Computed values

Within DFT (r2SCAN), Y3ScAl8 (R3m) is found to have a product of resistivity and electron mean free path along the least favourable axis of 18.4 ×10⁻¹⁶ Ω m².

Within r2SCAN+rVV10, ScCl (R-3m) is found to have a product of resistivity and electron mean free path along the least favourable axis of 116 ×10⁻¹⁶ Ω m² and a spin polarization of the current of 35 %.

Within DFT (r2SCAN), Ti6RhC4 (Cmcm) is found to have a product of resistivity and electron mean free path along the least favourable axis of 41.5 ×10⁻¹⁶ Ω m².

Sc2Pt3Si2 (Pbam) was studied in DFT (r2SCAN), where its product of resistivity and electron mean free path along the least favourable axis equals 113 ×10⁻¹⁶ Ω m².

BaSrAs3 (Cmmm) was studied in r2SCAN+rVV10, where its product of resistivity and electron mean free path along the least favourable axis equals 66.9 ×10⁻¹⁶ Ω m².

Within DFT (r2SCAN), AgAu7Ga3 (C2/m) is found to have a product of resistivity and electron mean free path along the least favourable axis of 16.1 ×10⁻¹⁶ Ω m².

CaLaNi17 (R3m) was studied in DFT (r2SCAN), where its product of resistivity and electron mean free path along the least favourable axis equals 16.6 ×10⁻¹⁶ Ω m² and its spin polarization of the current equals 41 %.

Within DFT (r2SCAN), Sc3MgAu2 (Pmc21) is found to have a product of resistivity and electron mean free path along the least favourable axis of 44.4 ×10⁻¹⁶ Ω m².

Within DFT (r2SCAN), YScCo2Ge2 (P-3m1) is found to have a product of resistivity and electron mean free path along the least favourable axis of 29.3 ×10⁻¹⁶ Ω m² and a spin polarization of the current of 32 %.

Sc3Zn (Immm) was studied in DFT (r2SCAN), where its product of resistivity and electron mean free path along the least favourable axis equals 29.5 ×10⁻¹⁶ Ω m².

Rh2TiIn (I4/mmm) was studied in DFT (r2SCAN), where its product of resistivity and electron mean free path along the least favourable axis equals 98.8 ×10⁻¹⁶ Ω m².

IrInSn3 (Pmma) was studied in DFT (r2SCAN), where its product of resistivity and electron mean free path along the least favourable axis equals 20.8 ×10⁻¹⁶ Ω m².

Tl3Mn2ScSe6 (C2/m) was studied in DFT (r2SCAN), where its product of resistivity and electron mean free path along the least favourable axis equals 60.9 ×10⁻¹⁶ Ω m² and its spin polarization of the current equals 52 %.

ScZr2Au6 (C2/m) was studied in DFT (r2SCAN), where its product of resistivity and electron mean free path along the least favourable axis equals 28.2 ×10⁻¹⁶ Ω m².

Within DFT (r2SCAN), Ta14NbW (Cmmm) is found to have a product of resistivity and electron mean free path along the least favourable axis of 8.43 ×10⁻¹⁶ Ω m².

Ca2Ir5InSi2 (P4/mbm) was studied in DFT (r2SCAN), where its product of resistivity and electron mean free path along the least favourable axis equals 35.7 ×10⁻¹⁶ Ω m².